Simulation summary

Calculations on CdZnBe2O4 in #6 (uniaxial strain ε = -1% along [100]) with DFT (PBEsol) yield an average volume per atom of 9.7 Å³ per atom.